First-principles data

1. B1 lead(II) telluride(001) slab, 13.1 Å film: r2SCAN+rVV10 (remark: doubtful: it includes the strain energy of another functional's geometry) surface energy 0.3 J/m²
2. L10 CoPt(110) slab, 7.5 Å film: GGA-PBEsol density of states within about 0.2 eV of the Fermi level 1.450 states/eV per atom, spin polarisation near the Fermi level -63.79 %, largest spin moment on one atom 1.994 μB
3. Si2N2O in Cmc21, (110) surface, 18.8 Å film: RPBE+D3 (remark: doubtful: it includes the strain energy of another functional's geometry) surface energy 1.9 J/m²
4. Fe2CoNi3B6 in Amm2, No. 38, palladium substitutional on nickel (site 2 of 2), 1 in 6: GGA-PBEsol density of states within about 0.4 eV of the Fermi level 0.491 states/eV per atom, spin polarisation near the Fermi level -12.65 %, net spin moment of the cell 4.546 μB, largest spin moment on one atom 1.035 μB
5. TiMoSi2(100) slab in Imm2, No. 44, 4.6 Å film: GGA-PBEsol density of states within about 0.2 eV of the Fermi level 0.639 states/eV per atom
6. Co2FeAl in Fm-3m, No. 225, nickel substitutional on iron, 1 in 8: GGA-PBE density of states within about 0.4 eV of the Fermi level 0.479 states/eV per atom, net spin moment of the cell 37.96 μB, largest spin moment on one atom 2.744 μB
7. Cu2Al3(10-10) slab in P-3m1, No. 164, 10.8 Å film: GGA-PBEsol work function 4.6 eV
8. rocksalt barium sulphide(110) slab in Fm-3m, No. 225, 4.4 Å film: PBE0@PBE calculated smallest direct gap 4.027 eV [experiment: bulk BaS (NaCl type, Fm-3m): smallest direct gap = 3.94 eV (single crystal, 2 K, direct gap at X point)]